Ti₅Si₄ (Pnma) by r2SCAN → adhesion work on the Mg(0001) surface (r2SCAN meta-GGA) 1.76 J/m², r²SCAN-calculated excess energy per unit area of the interface with Mg(0001) 0.76 J/m², Wad/W_coh with Mg(0001) (r2SCAN) 1.44
Mo₉Ni₇P₆ (P1̄), partner: Mg(0001), face: (0 0 1) by r2SCAN → adhesion work on the Mg(0001) surface (r2SCAN meta-GGA) 2.80 J/m², Wad/W_coh with Mg(0001) (r2SCAN) 2.29
La₃Pb (Pm3̄m) by r2SCAN → adhesion work on the Mg(0001) surface (r2SCAN meta-GGA) 1.21 J/m², r²SCAN-calculated excess energy per unit area of the interface with Mg(0001) 0.15 J/m², Wad/W_coh with Mg(0001) (r2SCAN) 0.993
Sr₂YO₃ (Immm), partner: Mg(0001), face: (1 1 0) by r2SCAN → adhesion work on the Mg(0001) surface (r2SCAN meta-GGA) 1.09 J/m²
SrGaGe (P6₃/mmc) by r2SCAN → adhesion work on the Mg(0001) surface (r2SCAN meta-GGA) 1.01 J/m², Wad/W_coh with Mg(0001) (r2SCAN) 0.825
V₅Si₃ (I4/mcm), partner: Mg(0001), face: (0 0 1) by r2SCAN → adhesion work on the Mg(0001) surface (r2SCAN meta-GGA) 1.82 J/m², Wad/W_coh with Mg(0001) (r2SCAN) 1.49
La₈Ge₅I (I4̄) by r2SCAN → adhesion work on the Mg(0001) surface (r2SCAN meta-GGA) 1.13 J/m², Wad/W_coh with Mg(0001) (r2SCAN) 0.926
LaPt₂Al₅ (Immm) by r2SCAN → adhesion work on the Mg(0001) surface (r2SCAN meta-GGA) 1.45 J/m², Wad/W_coh with Mg(0001) (r2SCAN) 1.184